compound; symmetry; functional; mean Bader charge on yttrium atoms [e]; mean Bader charge on aluminum atoms [e]; mean Bader charge on germanium atoms [e]
Y5AlGe2; I4/mcm; DFT-r2SCAN; 1.40; -2.53; -2.15